Computed values

HISS run on a Si vacancy near the interface of HfO2/SiO2 on Si(110), 4.4 Å into the Si from interface 1, the upper (110) face of Si against SiO2, at a site bonded to 4 Si (remark: one site in one model; a nearby site is lower; a lower state of another sort isn't counted; the same calculation in HSE06 missed its lab check) finished: thermodynamic transition level ε(+1/0) relative to the Si valence band maximum = 0.31 eV, thermodynamic transition level ε(0/-1) relative to the Si valence band maximum = 0.95 eV, thermodynamic transition level ε(-1/-2) relative to the Si valence band maximum = 1.32 eV